{"formula": "zinc-blende InAs", "sg": "F4̄3m", "case": "Mo-for-In substitution (Mo(In)), defect charge +1, spin moment 2 μ_B, phonon-electron scattering not included", "xc": "PBEsol (partly with r2SCAN force constants) + T-matrix and Boltzmann transport", "remark": "the same calculation in r2SCAN missed its lab check on dopants that give free carriers; the defect's scattering is probably a little low; leaves out scattering by the defect's spin or reorientation; the host's gap nearly or wholly closes in this functional", "lattice thermal conductivity at room temperature for a defect concentration of 1 × 10¹⁷ cm⁻³ [W/(m K)]": 20.8, "phonon thermal conductivity at room temperature and a defect density of 1 × 10¹⁸ cm⁻³ [W/(m K)]": 20.7, "phonon contribution to the thermal conductivity at room temperature with 1 × 10¹⁹ defects per cm³ [W/(m K)]": 19.7, "lattice contribution to the thermal conductivity at room temperature with 1 × 10²⁰ defects per cm³ [W/(m K)]": 14.6, "k_L (300 K, defect conc. 1e21 cm⁻³) [W/(m K)]": 7.71}
{"formula": "wurtzite ZnO", "sg": "P63mc", "case": "Mn on Zn's site, charge +1, 4 unpaired electrons, no free-carrier scattering, averaged over directions", "xc": "PBEsol (partly with r2SCAN force constants) + T-matrix and Boltzmann transport", "remark": "the same calculation in r2SCAN missed its lab check on dopants that give free carriers; the defect's scattering is probably a little low; leaves out scattering by the defect's spin or reorientation; from a small supercell, whose images affect the defect strongly; sensitive to a small gap between the defect's levels", "lattice thermal conductivity at room temperature for a defect concentration of 1 × 10¹⁷ cm⁻³ [W/(m K)]": 46.4, "phonon thermal conductivity at room temperature and a defect density of 1 × 10¹⁸ cm⁻³ [W/(m K)]": 46.2, "phonon contribution to the thermal conductivity at room temperature with 1 × 10¹⁹ defects per cm³ [W/(m K)]": 44.5, "lattice contribution to the thermal conductivity at room temperature with 1 × 10²⁰ defects per cm³ [W/(m K)]": 35.0, "k_L (300 K, defect conc. 1e21 cm⁻³) [W/(m K)]": 16.5}